a-SiO2 with a surface OH coverage of 4.1 per nm², reaction WF6 → WF5* + F* at a full inhibitor layer of (dimethylamino)trimethylsilane (bound by SiMe3(NMe2) + H* → SiC3H9* + C2H7N; 2.8 per nm²), less one molecule per cell,, 1.45 nm² cell, gas at 10 Pa | transition-state theory on rev-vdW-DF2//r²SCAN+rVV10 (remark: not checked against measurements; an unconfirmed saddle; one patch of a glass that a learned potential made; the slab has a lower form; with estimated vibrations) | decadic logarithm of the rate coefficient in s⁻¹ for reaction out of the adsorbed state at 400 °C 5.4